{"compound": "Mn2Fe5(12-1) slab", "space_group": "P-1, no. 2", "method": "DFT-r2SCAN", "surface energy [J/m²]": 2.15}
{"compound": "Be4Ga2Ge3SiN10", "space_group": "C2", "method": "r²SCANh", "energy of formation [eV per atom]": -0.84}
{"compound": "Ta3W(221) slab", "space_group": "Pm-3n, no. 223", "method": "DFT-r2SCAN", "surface energy [J/m²]": 2.90}
{"compound": "Zn3NiTe5", "space_group": "Pbam, no. 55", "method": "r²SCAN+rVV10", "remark": "the magnetic order is undecided", "largest atomic moment [μB]": 0.55, "magnetisation [T]": 0.02, "size of the spin polarisation at Fermi level [%]": 34, "lead of parallel spins over the best other order [meV per magnetic atom]": 0.0}